DFT results

Task: estimate the rVV10 result for GaN [P6₃/mmc] (remark: doubtful).
Answer: hole mass (harmonic mean over directions) 1.637 m_e
Measurements on GaN (hexagonal, P63mc) find a hole mass of 0.8 m_e (300 K).

Task: estimate the GGA-PBEsol result for Pb₂ZrTiO₆ [Pmm2] (ε_biax = +0.5% in the (001) plane) (remark: doubtful).
Answer: hole mass (harmonic mean over directions) 0.523 m_e

Task: estimate the revPBE result for In₃AlO₆ [R3] (remark: doubtful).
Answer: hole mass (harmonic mean over directions) 2.407 m_e

Task: estimate the PBE+D3(BJ) result for Ga₃Al₃As₅Sb [Cm] (+2% equibiaxial strain in (001), other strain components zero).
Answer: hole mass (harmonic mean over directions) 0.106 m_e, energy relative to the unstrained cell 9.508 meV/atom and mean in-plane stress, positive in tension 3.013 GPa

Task: estimate the DFT-LDA result for B₂CS [R3m].
Answer: hole mass (harmonic mean over directions) 0.414 m_e

Task: estimate the r2SCAN+rVV10 result for InGa₃Se₃S [P3m1].
Answer: hole mass (harmonic mean over directions) 0.327 m_e

Task: estimate the r2SCAN+D3(BJ) result for BiSbTe₃ [Cm].
Answer: hole mass (harmonic mean over directions) 0.128 m_e and energy relative to the P21/m order 1.455 meV/atom
Measurements on BiSbTe3 (R-3m) find a hole mass of 0.14 m_e (single crystal, cyclotron mass, field normal to sample surface, p-type metallic sample, Shubnikov-de Haas oscillations).

Task: estimate the DFT-LDA result for TiSiC₂ [P6₃mc].
Answer: hole mass (harmonic mean over directions) 0.691 m_e